{"formula": "amorphous oxide of In and Ga in the atomic ratio 1:5", "case": "O atom (bonded to 1 In and 2 Ga; 3.99 Å from the defect) (the higher in coupling of 2 such) at interstitial H (charge +1; as a hydroxyl; nearest metals Ga at 2.4 Å, Ga at 2.6 Å, Ga at 2.7 Å, In at 2.8 Å and In at 2.9 Å)", "xc": "LAK on r2SCAN geometries", "remark": "such values missed their lab check; a learned potential made the glass", "C_Q(¹⁷O) [MHz]": 5.15}